r2SCAN with a full core hole run on amorphous In-Ga-Zn-O (In:Ga:Zn = 2:3:1), O atom (neighbours Zn at 1.96 Å (which has 4 O), Ga at 2.03 Å (5 O), In at 2.11 Å (6 O), In at 2.33 Å (6 O)), melt-quench model no. 6, without defects, 1 eV smearing, energy calibration from the experimental ZnO peak position (remark: not checked against measurements; a learned potential made the glass) finished: O K-edge absorption cross section at the 1st of 4 peaks = 1.09 Mb, oxygen K-edge photoabsorption cross section at peak 2 of 4 = 0.77 Mb, maximum cross-section of the 3rd of 4 peaks in the O K-edge absorption spectrum = 0.67 Mb, maximum cross-section of the 4th of 4 peaks in the O K-edge absorption spectrum = 0.36 Mb
RPBE//r2SCAN+rVV10 run on GaN(101̄0) with NH₂ singly capping each uppermost Ga and H singly capping each uppermost N, 6.1 NH₂ per nm² of which are substituted by Cl, removal of one surface atom as GaCl3(g), cell area 0.99 nm² (remark: not checked against measurements; an upper bound) finished: energy cost of removal at the easiest site found, with any ligands abstracted from the surface = 3.79 eV
r2SCAN+rVV10 run on otherwise Cl-terminated Ge(001)-(2×1), reaction Ge2H6(g) → Ge2H5* + H* (dissociative adsorption) at the two atoms of one dimer (bare Ge and bare Ge), surface supercell of 2.56 nm² (remark: this method missed its lab check on barriers) finished: Ea (relative to the adsorbed state) = 0.57 eV, apparent barrier referenced to separated reactants = -0.28 eV, backward reaction barrier = 1.69 eV
r2SCAN run on 2H-AlN, Pd_Al defect, net spin moment: 2 μB for charge -1, 1 μB for charge -2 (remark: such values missed their lab check) finished: Franck–Condon shift dFC in charge state -1, from the geometry of charge state -2 = 0.67 eV, Huang–Rhys factor in charge state -1, starting from the geometry of charge state -2 = 16, effective phonon frequency ħΩ for charge state -1 in the -1/-2 configuration coordinate diagram = 34 meV, Franck–Condon shift dFC in charge state -2, from the geometry of charge state -1 = 0.60 eV, Huang–Rhys factor in charge state -2, starting from the geometry of charge state -1 = 15, effective phonon frequency ħΩ for charge state -2 in the -1/-2 configuration coordinate diagram = 29 meV